Calculated properties

Q: What does DFT-PBEsol give for Ag2AlInO4 (C2/m) (remark: doubtful: it relaxed to a cell whose proportions differ from the given one's by over 8%)?
A: The mean electron effective mass is 0.37 m_e.

Q: What does HSE12s give for Ag2Na4PSb (Amm2) (remark: doubtful)?
A: The mean electron effective mass is 0.31 m_e.

Q: What does DFT (LDA) give for Mg2NBr (R-3m)?
A: The mean electron effective mass is 0.19 m_e.

Task: estimate the DFT-r2SCAN result for Al2RbKS4 (Pm).
Answer: mean electron effective mass 0.39 m_e

Q: What does DFT-r2SCAN give for AlInPSb (Pmc21) (remark: doubtful)?
A: The mean electron effective mass is 0.28 m_e.

Task: estimate the DFT-r2SCAN result for NaSr2LaTe4 (P2/m).
Answer: mean electron effective mass 0.45 m_e

Q: What does SOGGA11 give for AuCu2Na3C6 (C2/m)?
A: The mean electron effective mass is 0.45 m_e.

Task: estimate the DFT-r2SCAN result for HgLi4P2 (R-3m).
Answer: mean electron effective mass 0.49 m_e

Q: What does AM05+U give for Mg4ZnSe2Te3 (R3m)?
A: The mean electron effective mass is 0.18 m_e.

Q: What does DFT-r2SCAN give for GaPOS3 (P1) (remark: doubtful)?
A: The mean electron effective mass is 0.79 m_e.

Q: What does BLYP give for TiHf2O6 (C2/m)?
A: The mean electron effective mass is 1.83 m_e.

Q: What does r2SCAN+D4 give for AgCs2As (Cmcm) (remark: doubtful)?
A: The mean electron effective mass is 0.40 m_e.

Q: What does DFT-PBEsol give for Ag3Rb3Sb2 (R-3m)?
A: The mean electron effective mass is 0.30 m_e.

Q: What does r2SCAN+D3(BJ)-ATM give for SnCa2Se2S2 (Pbam)?
A: The mean electron effective mass is 0.32 m_e.

Q: What does DFT-PBEsol give for MgAgSbO4 (I-4)?
A: The mean electron effective mass is 0.36 m_e.

Task: estimate the DFT (LDA) result for ZnCd2MgTe4 (R3m).
Answer: mean electron effective mass 0.09 m_e

Q: What does DFT-r2SCAN give for NbAlSr2O6 (P4/mmm) (remark: doubtful)?
A: The mean electron effective mass is 0.43 m_e.

Q: What does MGGAC give for LuInW2O8 (P-3m1) (remark: doubtful)?
A: The mean electron effective mass is 1.29 m_e.

Q: What does DFT (LDA) give for In3Tl2Br3I2 (C2/m)?
A: The mean electron effective mass is 0.22 m_e.

Task: estimate the DFT-r2SCAN result for Mg4SnZnO6 (C2/m).
Answer: mean electron effective mass 0.77 m_e

Q: What does DFT-r2SCAN give for PtNi3Ti4Ge4 (P-43m)?
A: The mean electron effective mass is 0.81 m_e.

Task: estimate the r2SCAN+D4 result for TlAg2CsCl4 (P2/m).
Answer: mean electron effective mass 0.52 m_e

Q: What does DFT-HSE06 give for Ga2MgS2Te2 (C2)?
A: The mean electron effective mass is 0.25 m_e.

Task: estimate the DFT-PBEsol result for Ca2KRbAs2 (P4mm).
Answer: mean electron effective mass 0.23 m_e

Q: What does DFT (LDA) give for V2HgO6 (Amm2)?
A: The mean electron effective mass is 0.95 m_e.

Task: estimate the DFT-r2SCAN result for GaInAu2Se2Te2 (C2).
Answer: mean electron effective mass 0.10 m_e

Q: What does mTASK give for InYRbCsO4 (P2/m)?
A: The mean electron effective mass is 0.41 m_e.

Q: What does DFT (LDA) give for RbCN (Pmmn)?
A: The mean electron effective mass is 1.05 m_e.

Q: What does DFT-r2SCAN give for Ga2CuLiSe2S2 (C2)?
A: The mean electron effective mass is 0.19 m_e.

Q: What does DFT-r2SCAN give for BiTeF (P63mc) (remark: doubtful)?
A: The mean electron effective mass is 0.30 m_e.

Q: What does PBEsol+D3 give for Cs2SiCl5Br (I4mm)?
A: The mean electron effective mass is 0.59 m_e.

Task: estimate the DFT-PBEsol result for Y4SrBaO8 (F-43m).
Answer: mean electron effective mass 0.44 m_e